First-principles data

* Ca2In2S5 (P-3m1), ultrathin sheet, N = 2 layers: r2SCAN+D3(BJ) electron affinity 4.66 eV
* HgBiAs, (11-20)-oriented film, roughly 8 Å in thickness, outermost Hg sites occupied by Cd: DFT-HSE06 electron affinity 3.76 eV
* thortveitite-type Mn2As2O7, (110)-oriented surface, film 15.7 angstroms in thickness: HLE17 (remark: not the ground state) electron affinity 5.57 eV
* TiSnS3Se, neutral Sn_{Ti} defect (next to 4 S and 2 Se) in a sheet, calculated in a cell of 36 atoms: r2SCAN+rVV10 (remark: doubtful) electron affinity 5.63 eV
* Ga2PAs, (110)-oriented film, roughly 10 Å in thickness, outermost As sites occupied by N: HISS (remark: doubtful: the cells may differ in a second way, such as a distortion that only some of them made, so their differences needn't come from the stated change) electron affinity 4.05 eV
* AgGaTe2 (P21/c), (010)-oriented surface, film 8.2 angstroms in thickness: DFT-HSE06 electron affinity 3.67 eV
* MgNiO3 (R-3), (0001)-oriented surface, film 9.0 angstroms in thickness: DFT (LDA) electron affinity 6.65 eV
* GdVO4 (I41/amd), (100) surface, 7.2 Å film: DFT-r2SCAN electron affinity 4.09 eV
* Ga2Te5 (Cmc21), ultrathin sheet, N = 2 layers: HLE16 (remark: doubtful) electron affinity 4.88 eV
* InSbSTe2 (Pm), ultrathin sheet, N = 2 layers: DFT (LDA) (remark: doubtful) electron affinity 5.45 eV
* TeSe2 (R-3m), ultrathin sheet, N = 5 layers: rev-vdW-DF2 electron affinity 5.48 eV
* Pb5Se3Te2 (Immm), (010) surface, 9.4 Å film: DFT-PBEsol electron affinity 3.93 eV
* YS2 (C2/m), (010) surface, 4.3 Å film: HISS+SOC electron affinity 2.91 eV
* SbTeBr (P3m1), ultrathin sheet, layer count 1: rVV10 (remark: doubtful) electron affinity 5.15 eV
* CsClF6 (R-3), (11-20)-oriented surface, film 7.9 angstroms in thickness: r2SCAN+SOC electron affinity 4.58 eV
* Si7C (I-42m), (100) surface, 10.3 Å film: r2SCAN+rVV10 electron affinity 4.68 eV